DFT results

* TlPbCl3 [Pnma], ion: Cl, by: vacancy, directions: 3: a learned potential (on structures that it relaxed and DFT didn't) activation energy for chlorine migration in all three dimensions by the vacancy mechanism, from a machine-learned interatomic potential 0.24 eV